Calculated properties

Calculations on a (11-20)-oriented Rb2PtC2 surface (P-3m1) (11.0-Å-thick slab) with r²SCAN yield an EA of 1.0 eV.
With PBEsol, we obtain for a (11-20)-oriented WSiC2 surface (R3m) (6.2-Å-thick slab) an EA of 4.7 eV.
Calculations on a (11-20)-oriented Ga2NP surface (P3m1) (7.0-Å-thick slab) with PBE yield an EA of 4.2 eV.
With HSE06@PBE, we obtain for a (11-20)-oriented ordered In0.5Ga0.5P0.5As0.5 surface (R3m) (6.2-Å-thick slab) an EA of 4.4 eV.
With PBE, we obtain for the (110) surface of Cs2MoTlF6 (Fm-3m) (13.5 Å film) an EA of 2.0 eV.
With HSE06+D3(BJ), we obtain for a (010)-oriented In2GaSb2As surface (Cm) (9.0-Å-thick slab) an EA of 3.7 eV.
Calculations on a freestanding sheet of arsenic nitride (Cmc21) (3-layer-thick film) with HSE06@PBE yield an EA of 3.2 eV.
With r²SCAN+rVV10, we obtain for a freestanding sheet of thallous oxide (R-3m) (4-layer-thick film) an EA of 3.9 eV.